MnTe2 in P-3m1, sheet, 3 layers by LDA (VWN) -> average DOS within approximately ±0.2 eV of the Fermi level 0.689 states/eV per atom, spin polarization near the Fermi level -3.12 %, maximum atom-resolved spin moment 3.197 Bohr magnetons
CoGeTe in Pbca, neutral Co vacancy, 24-atom cell by r²SCAN+rVV10 (remark: doubtful: the moment doesn't fit the electron count, so bands are partly filled on this k-mesh) -> net spin magnetic moment per cell 0.778 Bohr magnetons, maximum atom-resolved spin moment 0.147 Bohr magnetons
MoWCr2N4 in P3m1 by r²SCAN -> unit-cell parameter a 2.787 angstrom, c lattice constant 21.64 angstrom
ZnSe(11-20) surface in R3m, 10.0 Å film by optB88-vdW -> ionization energy 5.86 eV [lab value: ZnSe (phase not stated): ionisation energy 6.82 eV (photothreshold)]
Sr2TiAlO6 in Fm-3m, neutral Sr vacancy, 40-atom cell, from the pure elements by HSE06 (remark: doubtful: it includes the strain energy of another functional's geometry) -> energy of formation 10.77 eV
MgCd2ZnO4 in P3m1 by r²SCAN -> computed maximum gap around the Fermi energy 0.214 eV, computed energy of the lowest unoccupied state relative to the highest occupied state 0.214 eV
MnNiS4 in C2/m, sheet, 2 layers by PBEsol+SOC -> magnetic moment per atom 0.45 μ_B/atom
Fe5Ni3 in Cmmm, neutral Ni vacancy (next to 10 Fe and 2 Ni), 32-atom cell by r²SCAN (remark: doubtful: it relaxed to a cell whose proportions differ from the given one's by over 8%) -> average DOS within approximately ±0.4 eV of the Fermi level 0.719 states/eV per atom, spin polarization near the Fermi level -61.80 %, net spin magnetic moment per cell 64.23 Bohr magnetons, maximum atom-resolved spin moment 3.013 Bohr magnetons
hexagonal Nb5Ge3, neutral Nb vacancy (8-fold site), 32-atom cell by AM05 -> average DOS within approximately ±0.4 eV of the Fermi level 0.689 states/eV per atom
InGaS2Se in Cm, (010) surface, 3.8 Å film by PBEsol -> surface energy σ 0.35 J/m2
argyrodite Li6PO5Br, neutral interstitial Li, 52-atom cell, from the pure elements by PBEsol -> energy of formation 2.97 eV
Mg3Pd3Ga2 in Cmcm by PBEsol -> atomic volume 16.8 Å^3/atom
Fr2SbAs2 in C2/m by PBEsol -> ΔEf -0.33 eV atom⁻¹
In2Ag5Au in Pbam, neutral Au vacancy, 32-atom cell by PBEsol -> average DOS within approximately ±0.4 eV of the Fermi level 0.297 states/eV per atom
Cd4STe3 in P-43m by LDA -> computed energy band gap 0.34 eV
In6Al5GeP10Sb2 in Cm, far pair by r²SCAN (remark: doubtful: the reference from which the result counts may be unsound) -> pair binding energy (negative = bound) 0.179 eV
WSb2S(110) surface in C2/m, 6.3 Å film by PBEsol -> surface energy σ 1.01 J/m2
Sn2Si3 in I-4m2, neutral Si vacancy (site 3 of 3), 30-atom cell by AM05 -> computed energy of the lowest unoccupied state relative to the highest occupied state 0.000 eV
IrRuMgGe in F-43m, neutral Ir on the Ru site, 32-atom cell by PBEsol+DMFT -> largest lasting magnetic moment of any d shell in the paramagnetic regime 0.068 Bohr magnetons, largest instantaneous d-electron local moment 1.362 Bohr magnetons
Nb3Ti2N5 in C2/m by r²SCAN -> average DOS within approximately ±0.2 eV of the Fermi level 0.419 states/eV per atom
SnInSe3 in P-31m, 2D slab, 2 layers by LDA -> conduction band minimum below the vacuum level 5.34 eV
Co2YGe2(100) surface in P4/nmm, 8.0 Å film by HSE06 -> average DOS within approximately ±0.2 eV of the Fermi level 0.356 states/eV per atom
B1 UAs by r²SCAN -> average DOS within approximately ±0.4 eV of the Fermi level 1.463 states/eV per atom, spin polarization near the Fermi level 69.24 %, maximum atom-resolved spin moment 2.320 Bohr magnetons [lab value: ordered moment 1.9 μB (NaCl type, for U, type I phase, 63-127 K)]
Ga3AgSr2Ge4 in C222 by r²SCAN -> average DOS within approximately ±0.4 eV of the Fermi level 0.283 states/eV per atom
Rb3CsSe12 in P1 by MS-B86bl (remark: doubtful: it includes the strain energy of another functional's geometry) -> ΔEf -0.53 eV atom⁻¹
hcp Al(10-11) surface in P63/mmc, 15.3 Å film by r²SCAN -> surface energy σ 0.94 J/m2 [lab value: Al (fcc, Fm-3m): mean surface energy 1.169 J/m² (polycrystal, ultrasonic measurement)]
MoTiGe4 in Pmn21 by r²SCAN -> average DOS within approximately ±0.4 eV of the Fermi level 0.524 states/eV per atom, ΔH_mix relative to TiGe2 (Pnma) and MoGe2 (Pnma) 58.20 meV/atom
Zn2Ca3Sr4(010) surface in C2/m, 8.5 Å film by r²SCAN -> surface energy σ 0.48 J/m2
Zn2Cd2S3Se(11-20) surface in R3m, 10.0 Å film by mBEEF (remark: doubtful: it includes the strain energy of another functional's geometry) -> surface energy σ 0.35 J/m2
AuRb3I2 in I4/mmm by PET-MAD-S 1.6+D3(BJ) (machine-learned potential) -> ΔEf -1.33 eV atom⁻¹
Y6As2SbBi3 in P-1, Ca-for-Y substitution (next to 3 As and 3 Bi), 1 in 18 by PBEsol -> average DOS within approximately ±0.4 eV of the Fermi level 0.226 states/eV per atom
SnSr2O4 in P42/ncm by r²SCAN+D3(BJ)-ATM -> ΔEf -2.70 eV atom⁻¹